Calculated properties

Within RPBE//r2SCAN+rVV10, the etch step Cl2(g) → Cl (held as an anion, near the surface but with no covalent bond to it) + Cl (on a further Si and a further Si), with the surface's Si-Si parted (the first reaction of Cl2 near the Ge-Si back bond of (*Si)2(*SiCl)GeCl; Ge in place of the reacting Si atom) on silicon (100)-(2×1) with a single chlorine on each dimer atom (1.18 nm² cell) (remark: r2SCAN+rVV10 missed its lab check on barriers; another bond may react more easily) is found to have an activation barrier (from the adsorbed state) of 1.39 eV, a transition-state energy (relative to the separated reactants) of 1.50 eV, a reverse barrier of 0.31 eV and an overall barrier (largest rise from any state to a later one) of 1.50 eV.

The reaction O-H* + BCl3 → O-BCl2* + HCl (first ligand exchange) on a-SiO2 with 4.1 OH/nm² (1.45 nm² cell) was studied in rev-vdW-DF2//r2SCAN+rVV10 (remark: r2SCAN+rVV10 missed its lab check on barriers; one patch of a glass that a learned potential made), where its activation barrier (from the adsorbed state) equals 0.30 eV, its transition-state energy (relative to the separated reactants) equals -0.41 eV, its reverse barrier (from an intermediate) equals 0.34 eV and its overall barrier (largest rise from any state to a later one, desorption included) equals 0.33 eV.